Simulation summary

Calculations on the (10-10) surface plane of lead selenide (PbSe) (P6_3/mmc, no. 194) (d_slab = 10.9 Å) with r2SCAN meta-GGA yield a mean nearest-neighbor separation of 2.989 Å, an extent of the slab's atomic coordinates along the surface normal of 9.437 Å and a min. internuclear distance of 2.965 Å.

Calculations on the (11-20) surface plane of actinium copper fluoride AcCuF6 (R-3m, no. 166) (d_slab = 7.1 Å) with HSE06 hybrid DFT yield a mean nearest-neighbor separation of 1.981 Å, an extent of the slab's atomic coordinates along the surface normal of 6.162 Å and a min. internuclear distance of 1.869 Å.

With r2SCAN meta-GGA, we obtain for a (001)-oriented RuNiGeSi surface (P2_1, no. 4) (d_slab = 13.9 Å) a mean nearest-neighbor separation of 2.373 Å, an extent of the slab's atomic coordinates along the surface normal of 12.32 Å and a min. internuclear distance of 2.320 Å.

Calculations on the (11-20) surface of TaW2MoP4 (P-6m2) (6.5 Å film) with r2SCAN meta-GGA yield a mean nearest-neighbor separation of 2.412 Å, an extent of the slab's atomic coordinates along the surface normal of 5.208 Å and a min. internuclear distance of 2.356 Å.

With r2SCAN meta-GGA, we obtain for a (100)-oriented intermetallic Zr5In surface (Cmmm, no. 65) (d_slab = 6.6 Å) a mean nearest-neighbor separation of 3.058 Å, an extent of the slab's atomic coordinates along the surface normal of 4.488 Å and a min. internuclear distance of 3.028 Å.

Calculations on a film, in (100) orientation, of intermetallic TaIr2Ga (approximately 8 Å in thickness, {110}-oriented in the parent tetragonal frame, cadmium in place of the outermost gallium) with DFT (PBEsol) yield a mean nearest-neighbor separation of 2.680 Å, a geometric thickness (center to center of the outermost atoms) of 7.073 Å and a d_NN between a substituted site and the rest of the film of 2.887 Å.

Calculations on a (001)-oriented intermetallic TiBi4 surface (C2/c, no. 15) (d_slab = 6.8 Å) with r2SCAN meta-GGA yield a mean nearest-neighbor separation of 2.910 Å, an extent of the slab's atomic coordinates along the surface normal of 5.890 Å and a min. internuclear distance of 2.819 Å.

Calculations on a (010)-oriented intermetallic Pt7Cu4 surface (P-1, no. 2) (d_slab = 13.8 Å) with r2SCAN meta-GGA yield a mean nearest-neighbor separation of 2.620 Å, an extent of the slab's atomic coordinates along the surface normal of 12.87 Å and a min. internuclear distance of 2.490 Å.

With r2SCAN+D3(BJ), we obtain for a freestanding sheet of tantalum tin selenide TaSnSe4 (C2/m, no. 12) (3L) a mean nearest-neighbor separation of 2.605 Å, a geometric thickness (center to center of the outermost atoms) of 15.24 Å and an average interlayer spacing of 6.064 Å.

Calculations on the (11-20) surface of Al2C (P-3m1) (4.6 Å film) with r2SCAN meta-GGA yield a mean nearest-neighbor separation of 1.992 Å, an extent of the slab's atomic coordinates along the surface normal of 3.092 Å and a min. internuclear distance of 1.974 Å.

With r2SCAN meta-GGA, we obtain for a (110)-oriented intermetallic ZrPdIn2 surface (Cmcm, no. 63) (d_slab = 8.1 Å) a mean nearest-neighbor separation of 2.674 Å, an extent of the slab's atomic coordinates along the surface normal of 6.626 Å and a min. internuclear distance of 2.633 Å.

With DFT (PBEsol), we obtain for a film, in (110) orientation, of cobalt zinc silicide Co2ZnSi (film thickness ~11 Å, plane indexed on the ordered lattice, Ir replacing the outermost Co atoms) a mean nearest-neighbor separation of 2.379 Å, a geometric thickness (center to center of the outermost atoms) of 10.92 Å and a d_NN between a substituted site and the rest of the film of 2.385 Å.

With r2SCAN meta-GGA, we obtain for the (110) surface of BaAg3Sb2 (C2/m) (13.2 Å film) a mean nearest-neighbor separation of 2.896 Å, an extent of the slab's atomic coordinates along the surface normal of 12.11 Å and a min. internuclear distance of 2.658 Å.

With DFT (PBEsol), we obtain for a film, in (110) orientation, of intermetallic Ni3InAl2 (film thickness ~8 Å, plane indexed on the ordered lattice, Ga replacing the outermost Al atoms) a mean nearest-neighbor separation of 2.446 Å, a geometric thickness (center to center of the outermost atoms) of 6.743 Å and a d_NN between a substituted site and the rest of the film of 2.444 Å.

Calculations on a (110)-oriented intermetallic Zr3Mn2Zn surface (P4/mmm, no. 123) (d_slab = 9.0 Å) with DFT (PBEsol) yield a mean nearest-neighbor separation of 2.655 Å, an extent of the slab's atomic coordinates along the surface normal of 6.883 Å and a min. internuclear distance of 2.608 Å.

With DFT (PBEsol), we obtain for a film, in (0001) orientation, of intermetallic V4Mo (slab thickness ca. 9 Å, Miller indices {111} in the underlying cubic lattice, Ta substitution at the outermost V positions) a mean nearest-neighbor separation of 2.524 Å, a geometric thickness (center to center of the outermost atoms) of 7.698 Å and a d_NN between a substituted site and the rest of the film of 2.583 Å.

With r2SCAN meta-GGA, we obtain for the (001) surface of PtCuZn3 (C2/c) (6.5 Å film) a mean nearest-neighbor separation of 2.595 Å, an extent of the slab's atomic coordinates along the surface normal of 4.713 Å and a min. internuclear distance of 2.544 Å.

With r2SCAN meta-GGA, we obtain for the (100) surface plane of manganese palladium phosphide MnPdP (P4/nmm, no. 129) (d_slab = 5.4 Å) a mean nearest-neighbor separation of 2.369 Å, an extent of the slab's atomic coordinates along the surface normal of 4.253 Å and a min. internuclear distance of 2.347 Å.

With r2SCAN meta-GGA, we obtain for the (110) surface of TiNi2Al (Fm-3m) (6.2 Å film) a mean nearest-neighbor separation of 2.452 Å, an extent of the slab's atomic coordinates along the surface normal of 4.212 Å and a min. internuclear distance of 2.399 Å.

Calculations on the (010) surface plane of mercury zinc oxide HgZn2O3 (Fdd2, no. 43) (d_slab = 5.1 Å) with r2SCAN meta-GGA yield a mean nearest-neighbor separation of 1.883 Å, an extent of the slab's atomic coordinates along the surface normal of 3.689 Å and a min. internuclear distance of 1.840 Å.

Calculations on a (0001)-oriented intermetallic Au3SnBi3 surface (R-3, no. 148) (d_slab = 11.3 Å) with DFT (PBEsol) yield a mean nearest-neighbor separation of 2.889 Å, an extent of the slab's atomic coordinates along the surface normal of 9.237 Å and a min. internuclear distance of 2.860 Å.

With r2SCAN meta-GGA, we obtain for the (100) surface plane of barium gold silicide BaAu3Si (I4mm, no. 107) (d_slab = 4.7 Å) a mean nearest-neighbor separation of 2.592 Å, an extent of the slab's atomic coordinates along the surface normal of 2.682 Å and a min. internuclear distance of 2.400 Å.

Calculations on the (010) surface of Cu3Nb2O8 (P-1) (4.8 Å film) with r2SCAN meta-GGA (remark: not the ground state) yield a mean nearest-neighbor separation of 1.859 Å, an extent of the slab's atomic coordinates along the surface normal of 7.376 Å and a min. internuclear distance of 1.707 Å.

With DFT (PBEsol), we obtain for a (100)-oriented intermetallic Fe4ZnGa surface (C2/m, no. 12) (d_slab = 7.0 Å) (remark: doubtful: the cells may differ in a second way, such as a distortion that only some of them made, so their differences needn't come from the stated change) a mean nearest-neighbor separation of 2.405 Å, an extent of the slab's atomic coordinates along the surface normal of 5.147 Å and a min. internuclear distance of 2.361 Å.

Calculations on a (110)-oriented intermetallic Mn2FeSn surface (F-43m, no. 216) (d_slab = 6.3 Å) with r2SCAN meta-GGA yield a mean nearest-neighbor separation of 2.621 Å, an extent of the slab's atomic coordinates along the surface normal of 4.968 Å and a min. internuclear distance of 2.492 Å.

With DFT (PBEsol), we obtain for the (010) surface plane of lanthanum gold arsenide LaAu3As2 (P-1, no. 2) (d_slab = 14.1 Å) a mean nearest-neighbor separation of 2.615 Å, an extent of the slab's atomic coordinates along the surface normal of 12.11 Å and a min. internuclear distance of 2.477 Å.

With r2SCAN+D3(BJ), we obtain for a sheet of GaSF (P3m1) (1 layer) a mean nearest-neighbor separation of 1.916 Å, a geometric thickness (center to center of the outermost atoms) of 2.703 Å and a cell length a of 3.620 Å.

Calculations on the (100) surface plane of potassium magnesium tin telluride K2MgSnTe4 (I-42m, no. 121) (d_slab = 8.6 Å) with HSE06 hybrid DFT yield a mean nearest-neighbor separation of 2.976 Å, an extent of the slab's atomic coordinates along the surface normal of 7.524 Å and a min. internuclear distance of 2.748 Å.

Calculations on a (010)-oriented Ba6O5F surface (C2/m, no. 12) (d_slab = 17.4 Å) with r2SCAN meta-GGA yield a mean nearest-neighbor separation of 2.607 Å, an extent of the slab's atomic coordinates along the surface normal of 16.04 Å and a min. internuclear distance of 2.480 Å.

With DFT (PBEsol), we obtain for a (010)-oriented intermetallic MnCo3Ga2 surface (Cmmm, no. 65) (d_slab = 5.9 Å) a mean nearest-neighbor separation of 2.408 Å, an extent of the slab's atomic coordinates along the surface normal of 4.028 Å and a min. internuclear distance of 2.361 Å.

With DFT (PBEsol), we obtain for the (010) surface of MnFe3Co2 (Cmmm) (6.0 Å film) a mean nearest-neighbor separation of 2.377 Å, an extent of the slab's atomic coordinates along the surface normal of 3.970 Å and a min. internuclear distance of 2.329 Å.

With r2SCAN meta-GGA, we obtain for a (101)-oriented La3Cu4P4O2 surface (I4/mmm, no. 139) (d_slab = 3.9 Å) a mean nearest-neighbor separation of 2.286 Å, an extent of the slab's atomic coordinates along the surface normal of 3.014 Å and a min. internuclear distance of 2.184 Å.